{"compound": "orthorhombic ZnSiAsP", "space_group": "I212121", "method": "r²SCAN+SOC", "alloy formation enthalpy from the I-42d parent compounds ZnSiP2 and ZnSiAs2 [meV/atom]": 7.996}